crystal	system	method	remark	result
H-covered Ge(111)	reaction GeH2(g) + H* → GeH3* (insertion in a surface bond) at a surface Ge atom, 1.25 nm² cell	ωB97M-V//r2SCAN+rVV10	not checked against measurements; a barrierless path may exist	activation barrier (from the adsorbed state) 0.14 eV; transition-state energy (relative to the separated reactants) -0.47 eV; reverse barrier 1.69 eV
bare Cu(111)	reaction OctPO3H2 → C8H18O3P* + H* (by C-H scission; OctPO3H2 = octylphosphonic acid), 1.48 nm² cell	optB88-vdW//r2SCAN+rVV10	r2SCAN+rVV10 missed its lab check on barriers; crowded by its periodic images	activation barrier (from the adsorbed state) 1.79 eV; transition-state energy (relative to the separated reactants) 0.10 eV
Si(111), with one H on each top Si atom	etch step (*Si)3SiH + MeOH(g) → (*Si)3Si(OCH3) + H2(g) (MeOH replacing H), 1.15 nm² cell	ωB97M-V//r2SCAN+rVV10 with a CCSD(T) cluster correction	r2SCAN+rVV10 missed its lab check on barriers	activation barrier (from the adsorbed state) 1.70 eV; transition-state energy (relative to the separated reactants) 1.49 eV; reverse barrier (from the adsorbed products) 2.24 eV; overall barrier (largest rise from any state to a later one, desorption included) 1.70 eV
bare TiN(100)	reaction SiMe3Cl → SiMe3* + Cl* (SiMe3Cl = chlorotrimethylsilane), 1.16 nm² cell	optB88-vdW//r2SCAN+rVV10	r2SCAN+rVV10 missed its lab check on barriers; its electronic state is in doubt	activation barrier (from the adsorbed state) 0.88 eV; transition-state energy (relative to the separated reactants) 0.17 eV
unrelaxed (coherent) Si₀.₇₅Ge₀.₂₅(001)-(2×1) layer with the in-plane lattice of Si, −1.0% strain, H-terminated surface	reaction GeH4(g) + H* → GeH3* + H2(g) (exchange with a surface group; the molecule's Ge atom gives one of its own H atoms to the leaving group, and takes the surface's) at a surface Si atom, 2.36 nm² cell	RPBE//r2SCAN+rVV10	not checked against measurements; a higher saddle may lie on the way; one random arrangement of the alloy; other bonds change too	activation barrier (from the adsorbed state) 2.04 eV; transition-state energy (relative to the separated reactants) 2.24 eV; reverse barrier (from the adsorbed products) 2.28 eV; overall barrier (largest rise from any state to a later one, desorption included) 2.24 eV
H-terminated Si(001)-(2×1) with one subsurface Ge atom directly below the reaction site	reaction SiCl2(g) + H* → SiHCl2* (insertion in a surface bond) at a surface Si atom, 2.36 nm² cell	r2SCAN+rVV10	not checked against measurements	activation barrier (from the adsorbed state) 0.56 eV; transition-state energy (relative to the separated reactants) -0.07 eV; reverse barrier 1.94 eV; overall barrier (largest rise from any state to a later one) 0.56 eV
β-Si3N4(0001) with 6.0 NH2 and 6.0 NH per nm²	etch step (*N)2(*NH)HfF + H2O(g) → (*N)2HfF(OH)···*NH2 (H2O adding across the Hf-N back bond (to *NH); Hf in place of the reacting Si atom; the site also has a dative bond to *NH), 1.50 nm² cell	HSE06-D3(BJ)//r2SCAN+rVV10	r2SCAN+rVV10 missed its lab check on barriers	activation barrier (from the adsorbed state) 0.50 eV; transition-state energy (relative to the separated reactants) -0.17 eV; reverse barrier 0.77 eV
amorphous SiO₂ with 4.1×10¹⁴ OH/cm²	reaction OH* + OctPO3H2 → C8H18O3P* + H2O (OctPO3H2 = octylphosphonic acid), 2.90 nm² cell	r2SCAN+rVV10	this method missed its lab check on barriers; one patch of a glass that a learned potential made; the slab has a lower form	activation barrier (from the adsorbed state) 0.95 eV; transition-state energy (relative to the separated reactants) -0.85 eV
clean Si(001)-2×1 having a lone phosphorus atom in the subsurface position just under the site	reaction SiH4(g) → SiH3* + H* (dissociative adsorption) at the two atoms of one dimer (bare Si and bare Si), 2.36 nm² cell	RPBE//r2SCAN+rVV10	r2SCAN+rVV10 missed its lab check on barriers	activation barrier (from the adsorbed state) 0.30 eV; transition-state energy (relative to the separated reactants) 0.39 eV; reverse barrier 2.10 eV; overall barrier (largest rise from any state to a later one) 0.39 eV
fluorinated β-Ga₂O₃(010), θ(F) = 11.6 nm⁻²	ligand transfer F* + AlH(CH3)2 → H* + AlF(CH3)2, which hands H to a top Ga atom (originally bonded to 3 F and 2 O), 1.37 nm² cell	rev-vdW-DF2//r2SCAN+rVV10	r2SCAN+rVV10 missed its lab check on barriers; a lower path may exist; the surface is metastable, as it has a lower form	activation barrier (from the adsorbed state) 0.43 eV; transition-state energy (relative to the separated reactants) -2.07 eV; reverse barrier (from the adsorbed products) 0.10 eV; overall barrier (largest rise from any state to a later one, desorption included) 1.22 eV
α-AlF₃(011̄2) at the hexacoordinated surface site	ligand transfer F* + Hacac → acac* + HF, which hands acac to a top Al atom (originally bonded to 6 F), 1.92 nm² cell	HSE06-D3(BJ)//r2SCAN+rVV10	r2SCAN+rVV10 missed its lab check on barriers; a lower path may exist; the barrier may be largely the molecule's release from another site	activation barrier (from the adsorbed state) 2.19 eV; transition-state energy (relative to the separated reactants) -0.03 eV; reverse barrier (from the adsorbed products) 2.12 eV
amorphous Al₂O₃ with 7.2×10¹⁴ OH/cm²	reaction O-H* + SnCl4 → O-SnCl3* + HCl, 1.11 nm² cell	rev-vdW-DF2//r2SCAN+rVV10	r2SCAN+rVV10 missed its lab check on barriers; one patch of a glass that a learned potential made; other bonds change too; the products lie above the transition state; the slab has a lower form	activation barrier (from the adsorbed state) 0.53 eV; transition-state energy (relative to the separated reactants) -0.71 eV